First-principles data

At the vdW-DF2 level, adsorbed ZrCl4 on bare Ni(111) (coverage 1.20 × 10¹⁴ cm⁻², molecular state) shows a shortest bond length between an Zr atom of the adsorbate and an Ni atom of the surface of 2.37 angstrom.
At the rev-vdW-DF2 level, Zr(NEtMe)4 adsorbed on bare NiSi(010), in the setting Pnma, whose b is the shortest axis (coverage 0.44 × 10¹⁴ cm⁻², molecular state) (remark: partly dissociated, with a bond stretched by over 18%; the thin slab distorts; the surface is metastable, as it has a lower form) shows a shortest bond length between an Zr atom of the adsorbate and an Ni atom of the surface of 2.96 angstrom.
At the r2SCAN+rVV10 level, Zr(NMe2)4 adsorbed on bare NiAl(110) (coverage 1.08 × 10¹⁴ cm⁻², molecular state) shows a shortest bond length between an Zr atom of the adsorbate and an Ni atom of the surface of 2.70 angstrom, a shortest bond length between an N atom of the adsorbate and an Al atom of the surface of 1.98 angstrom, a largest change in Zr–N bond distance upon adsorption of 0.312 angstrom and a largest change in C–N bond distance upon adsorption of 0.032 angstrom.